Crystal; Symmetry; Case; Method; Remark; Overall reaction energy per removed atom [eV]
bulk AlF3; R-3c; etch reaction AlF3(s) + NH3(g) → AlF3(NH3)(g); rev-vdW-DF2//r²SCAN+rVV10; only r2SCAN+rVV10 has a lab check's verdict; 1.13
a-Al₂O₃ with an areal fluorine density of 7.2×10¹⁴ cm⁻²; -; reaction Al* + 3 F* + HI(g) → Al vacancy + AlF2I(g) + HF(g) at a top Al atom (originally bonded to 2 O and 2 F), 1.11 nm² supercell; RPBE//r²SCAN+rVV10; "r2SCAN+rVV10 missed its lab check on which materials etch; one patch of a glass that a learned potential made; the surface is metastable, as it has a lower form"; 2.03
NiCl₂(s); R-3m; etch reaction NiCl2(s) + dmpe(g) → NiCl2(dmpe)(g) (dmpe = 1,2-bis(dimethylphosphino)ethane); ωB97M-V//r²SCAN+rVV10; "only r2SCAN+rVV10 has a lab check's verdict; another spin state is close in energy"; 0.14
HfF₄(s); C2/c; etch reaction HfF4(s) + 2 HNMe2(g) → HfF2(NMe2)2(g) + 2 HF(g); RPBE//r²SCAN+rVV10; only r2SCAN+rVV10 has a lab check's verdict; 2.92
ZrF₄ (amorphous); -; reaction Zr* + 4 F* + 3 CH4(g) → Zr vacancy + ZrF(CH3)3(g) + 3 HF(g) at a top Zr atom (originally bonded to 6 F), 1.39 nm² supercell; ωB97M-V//r²SCAN+rVV10; "r2SCAN+rVV10 missed its lab check on which materials etch; one site of one small amorphous model"; 10.26
(011̄2) InF₃; -; reaction In* + 3 F* + Hacac(g) → In vacancy + InF2(acac)(g) + HF(g) at a top In atom (originally bonded to 6 F), 1.17 nm² supercell; HSE06-D3(BJ)//r²SCAN+rVV10; r2SCAN+rVV10 missed its lab check on which materials etch; 3.91
GaF₃(s); R-3c; etch reaction GaF3(s) + 3 HI(g) → GaI3(g) + 3 HF(g); ωB97M-V//r²SCAN+rVV10; only r2SCAN+rVV10 has a lab check's verdict; 1.03
(100) LiF; -; reaction Li* + F* + CO(g) → Li vacancy + LiF(CO)(g) at a top Li atom (originally bonded to 5 F), 1.18 nm² supercell; RPBE//r²SCAN+rVV10; not checked against measurements; 2.95
AlOF (amorphous); -; reaction Al* + 3 F* + 3 CH4(g) → Al vacancy + Al(CH3)3(g) + 3 HF(g) at a top Al atom (originally bonded to 4 F and 2 O), restructured surface, 1.39 nm² supercell; RPBE//r²SCAN+rVV10; "r2SCAN+rVV10 missed its lab check on which materials etch; one site of one small amorphous model"; 8.65
fluorinated bixbyite In₂O₃(111) with 3.4 F/nm²; -; reaction In* + 3 F* + Al(CH3)3(g) → In vacancy + InF2(CH3)(g) + AlF(CH3)2(g) at a top In atom (originally bonded to 3 O and 3 F), 1.78 nm² supercell; rev-vdW-DF2//r²SCAN+rVV10; r2SCAN+rVV10 missed its lab check on which materials etch; 3.77
fluorinated wurtzite ZnO (101̄0) surface with an F coverage of 11.9 nm⁻²; -; reaction Zn* + 2 F* + C2H6(g) → Zn vacancy + ZnF(C2H5)(g) + HF(g) at a top Zn atom (originally bonded to 4 F and 1 O), 1.34 nm² supercell; HSE06-D3(BJ)//r²SCAN+rVV10; "r2SCAN+rVV10 missed its lab check on which materials etch; the surface is metastable, as it has a lower form"; 3.25
(0001) LaF₃; -; reaction La* + 3 F* + 2 Al(CH3)3(g) → La vacancy + LaF(CH3)2(g) + 2 AlF(CH3)2(g) at a top La atom (originally bonded to 9 F), 1.33 nm² supercell; RPBE//r²SCAN+rVV10; r2SCAN+rVV10 missed its lab check on which materials etch; 4.52